DFT results

r2SCAN+rVV10 gives one Ti atom on free-standing graphene with a four-atom hole (one C and its three neighbours) (where it lands) (remark: the spin state depends on the k-mesh) a Hirshfeld magnetic moment of Ti of 0.84 Bohr magnetons and a total magnetisation of 1 Bohr magnetons.

r2SCAN+rVV10 predicts that one Ti atom on free-standing pristine monolayer 1H-MoS2, at 4% biaxial tension (where it lands) (remark: the spin state depends on the k-mesh) has a Hirshfeld magnetic moment of Ti of 1.85 Bohr magnetons and a total magnetisation of 4 Bohr magnetons.